Calculated properties

Calculations on ordered ZrSn0.5Ge0.5O4 [Immm] with PBE (remark: doubtful: it includes the strain energy of another functional's geometry) yield a mixing energy relative to ZrSnO4 and ZrGeO4 in the Cmmm structure of 3.592 meV/atom.